When Hg₃BeSeTe₃ (Pmm2, #25) is calculated with HSE06, the E_f is -0.31 eV atom⁻¹.